RhSr2BaO5 (Immm), (010) surface plane, film thickness 8.9 Å by r2SCAN+D3(BJ)-ATM → specific surface energy 1.7 J m⁻²